HSE run on BaIn₂CaCl₆ (R3, rhombohedral) finished: volume per atom = 34.8 Å^3/atom
r²SCAN run on Bi₂Sn₂Ca (R3̄m, rhombohedral), ε_biax = -2% in the (101̄0) plane finished: volume per atom = 31.7 Å^3/atom
r²SCAN run on GaAlSc₆O₂ (Fmmm, orthorhombic), uniaxial strain ∥ [010]: -0.5% finished: volume per atom = 16.9 Å^3/atom
GGA-PBEsol run on Ca2Au4GaGe3 (P-4m2), at 2 GPa finished: volume per atom = 19.6 Å^3/atom
GFN1-xTB (tight binding) run on W₃TaSe₈ (P6̄m2, hexagonal) finished: volume per atom = 18.7 Å^3/atom
r²SCAN run on HAlSeO5 (C2/c) finished: volume per atom = 10.5 Å^3/atom
EAM (force field) run on Ni4Pt4Cu (I4/mmm) finished: volume per atom = 12.4 Å^3/atom
CHGNet 0.3.0 (machine-learned potential) run on MnFe3Al2 (Cmmm), at 8 GPa finished: volume per atom = 10.9 Å^3/atom